Simulation summary

Zr3PtP (zirconium platinum phosphide) [Cmcm]; r2SCAN; colour CIELAB (L*): 79; colour CIELAB (a*): 2; colour CIELAB (b*): 13; colour CIELAB (C*): 13
AsTe3Y3 [P6_3/m]; r2SCAN+rVV10; calculated least direct gap with spin-orbit coupling: 0.20 eV
CPY4 [C2/c]; r2SCAN+rVV10; shear modulus: 39.1 GPa; Young's modulus: 96.5 GPa; Poisson ratio: 0.24; density: 4.40 g/cm³; hydrostatic bulk modulus: 58.8 GPa; universal anisotropy index: 0.43
Sr3Ga3Al intermetallic [C2/m]; r2SCAN (remark: metallic, and in good metals electrons carry most of the heat); bulk over shear modulus: 1.58; longitudinal sound speed: 4.04 km/s; transverse sound speed: 2.36 km/s; mean sound speed: 2.62 km/s; Debye temperature: 257 K; minimum lattice thermal conductivity: 0.53 W/(m K)
Ag5AsF2O4 [Amm2]; r2SCAN; field gradient Vzz (As): 2.68 ×10²¹ V/m²; field gradient's asymmetry (As): 0.72; quadrupole coupling size (As): 20.1 MHz; highest NQR line (As): 10.9 MHz; field gradient Vzz (F): -3.67 ×10²¹ V/m²; field gradient's asymmetry (F): 0.60
RhPdZnSn intermetallic [I-4m2]; r2SCAN; wavelength (dip in reflectance): 530 nm; reflectance (dip in reflectance): 39 %
Ca3YIn2 intermetallic [Pmc2_1]; r2SCAN; states at the Fermi level: 0.75 per eV per atom
VS2 (vanadium sulfide) [Fmm2]; r2SCAN+rVV10; hole mass (along b): 0.74 m_e; hole mass (along a): 1.4 m_e; hole mass (along c): 2.1 m_e
YMg2Cu2 [P21/m]; r2SCAN; energy of formation: -0.12 eV per atom
TaMn3 intermetallic [R-3m]; r2SCAN; net moment: 0.00 μB per atom
NiPd9Zn2 intermetallic [P4/mmm]; r2SCAN; net moment: 0.20 μB per atom
CoNb2O6 (cobalt niobium oxide) [C2/m]; r2SCAN+U; field gradient Vzz (Co): 9.50 ×10²¹ V/m²; field gradient's asymmetry (Co): 0.06; quadrupole coupling size (Co): 96.5 MHz; highest NQR line (Co): 20.7 MHz; field gradient Vzz (Nb): 7.40 ×10²¹ V/m²; field gradient's asymmetry (Nb): 0.57
Zr5Rh4Pd intermetallic [P4/mmm]; r2SCAN; resistivity times mean free path along worst axis: 16.9 ×10⁻¹⁶ Ω m²
Eu2ScMoO6 (europium scandium molybdenum oxide) [P2_1/c]; r2SCAN+U; states at the Fermi level per eV per atom of its element (Eu 5d): 0.019; states at the Fermi level per eV per atom of its element (Eu 4f): 4.39; states at the Fermi level per eV per atom of its element (Sc 3d): 0.021; states at the Fermi level per eV per atom of its element (Mo 4d): 0.15; states at the Fermi level per eV per atom of its element (O 2p): 0.084
PuAgZnAs2 (plutonium silver zinc arsenide) [P3m1]; HSE06; calculated gap of one spin: 1.10 eV
TiNb intermetallic [P2_1/m]; r2SCAN; mean Bader basin volume (Ti): 14.4 Å³; mean Bader basin volume (Nb): 20.9 Å³